Simulation summary

RPBE//r2SCAN+rVV10 gives the reaction 1/2 F2(g) → F(surface) on Ru(0001) + 11.9 F/nm² (adsorbed on the bare surface) (0.76 nm² cell) (remark: r2SCAN+rVV10 missed its lab check) a mean reaction energy (from zero up to this coverage) of -2.54 eV and a mean reaction energy (from 7.9 per nm² up to this coverage) of -2.26 eV. HISS predicts that iron substituting for gallium near the interface of amorphous Al2O3 on amorphous InGaZnO4 (2.3 Å into the amorphous InGaZnO4 from interface 1) (remark: one site in one model; the same calculation in HSE06 missed its lab check) has a transition level above valence band of amorphous InGaZnO4 (+1/0) of 1.36 eV.